First-principles data

With r2SCAN, we obtain for MoBe12 (I4/mmm) a spin polarisation of the current, negative for the minority spin of 0.0 %, a lowest plasma frequency of any direction of 3.50 eV, a highest plasma frequency of any direction of 4.93 eV, a resistivity times mean free path of 23.0 10⁻¹⁶ Ω m², a product of resistivity and mean free path along the best axis of 16.3 10⁻¹⁶ Ω m² and a resistivity times mean free path, along the worst axis of 28.8 10⁻¹⁶ Ω m². With PBEsol, we obtain for La9Sn3C2 (P-3m1) a density of 6.96 g/cm³ and a states at Fermi level of 0.80 per eV per atom. Calculations on Li2GeSiO5 (P1) with r2SCAN+rVV10 yield a volume of 12 Å³ per atom. Calculations on InSI (Pmmn) with r2SCAN+rVV10 yield a hole mass in the heaviest direction of 4.55 mₑ, a holes' distance to the next band at their edge of 0.37 eV, an electrons' least distance to the next band, among the states near their edge of 0.39 eV, a holes' least distance to the next band, among the states near their edge of 0.14 eV, a distance from the electrons' edge to the other spin's of 0.00 eV and a distance from the holes' edge to the other spin's of 0.00 eV. With r2SCAN, for the best-conducting or the mean polarisation, we obtain for Li2NiGa (F-43m) an energy of the lowest plasmon for the best-conducting or the mean polarisation of 4.41 eV. Calculations on LiV3N4 (Cmmm) with r2SCAN yield a largest atomic moment of 0.81 μB, a magnetisation of 0.05 T, a size of the spin polarisation at Fermi level of 5 % and a lead of parallel spins over the best other order of -25 meV per magnetic atom. Calculations on La4Pb3 (I-43d) with a learned potential, Reuss's bound at 300 K, on a structure that the potential relaxed and DFT didn't yield a Reuss bulk modulus at 300 K by a learned potential of 50.8 GPa. With r2SCAN+rVV10, we obtain for ThZrN2I2 (Pmmn) a density-of-states mass of the electrons of 0.75 mₑ, an electron mass in the lightest direction of 0.27 mₑ, an electrons' distance to the next band at their edge of 1.71 eV, a density-of-states mass of the holes of 4.08 mₑ, a hole mass in the lightest direction of 0.72 mₑ and a holes' distance to the next band at their edge of 0.92 eV. Calculations on Rb2Te5 (C2/m) with HSE06 yield a calculated least direct gap of 1.09 eV and a calculated band gap with spin-orbit coupling of 0.75 eV. With r2SCAN, we obtain for CsBeF3 (Cmc21) a formation energy of -3.4 eV per atom. With vdW-DF3-opt2, we obtain for Ba2Sn2Te3 (P-3m1) a formation energy of -1.0 eV per atom. Calculations on CaZn2P2 (P-3m1) with r2SCAN yield a density of 4.07 g/cm³, an energy above competing phases of -105 meV/atom and a cohesive energy of 3.21 eV/atom. Calculations on Hg3As4O12 (P-31m) with r2SCAN yield a magnetic moment of 0.0 μB per atom. With r2SCAN with independent particles and HSE06's gap, at long wavelengths, we obtain for Ti4Nb2O13 (C2/c) a long-wave birefringence by independent particles of 0.102 and a long-wave refractive index by independent particles of 2.38. Calculations on YAg2 (I4/mmm) with r2SCAN+rVV10 yield a volume of 21 Å³ per atom. With r2SCAN, for the best-conducting or the mean polarisation, we obtain for Ca3Pd (Cmcm) an energy of the lowest plasmon for the best-conducting or the mean polarisation of 9.30 eV. Calculations on Li2PtH2 (I4/mmm) with r2SCAN yield a highest vibration at Γ, without the longitudinal shift of 2070 cm⁻¹, a lowest optical vibration of 297 cm⁻¹ and a frequency of H in step with its own copies of 1188 cm⁻¹. With r2SCAN, we obtain for Sr3Cd2 (P4/mbm) a density of 4.20 g/cm³, an energy above competing phases of 10 meV/atom, a cohesive energy of 1.78 eV/atom and a states at Fermi level of 0.89 per eV per atom. With r2SCAN, we obtain for Na5Bi2H (Amm2) a magnetic moment of 0.0 μB per atom. Calculations on BaBe4O5 (Fmm2) (temperature: 300) with Boltzmann equation in PET-MAD, on a structure that the potential relaxed and DFT didn't yield a share of the lattice thermal conductivity that is tunnelling between modes at 300 K by the Boltzmann equation in a learned potential of 3 %, a share of the heat-carrying phonons' scattering that is by four-phonon collisions at 300 K by the Boltzmann equation in a learned potential of 5 % and a free path beyond which half of the heat is carried at 300 K by the Boltzmann equation in a learned potential of 11.2 nm. Calculations on Te2SeO7 (Pmn21) with r2SCAN+D4 yield a magnetic moment of 0.0 μB per atom. Calculations on MgPd2Cd2 (I4/mmm) with r2SCAN yield a resistivity at 300 K of a square wire 8 nm wide in r2SCAN of 18.0 μΩ cm. Calculations on Bi3O2SBr3 (P4mm) with r2SCAN+rVV10 (remark: or more) yield a hole mass in the heaviest direction of 50 mₑ. With HSE06, we obtain for YSbO4 (P2/c) a calculated least direct gap of 4.61 eV and a density of 5.99 g/cm³.